## FeWV2(110) [Fm-3m], 10.4 Å film
r²SCAN results
remark: doubtful
magnetic moment: 0.17 μB per atom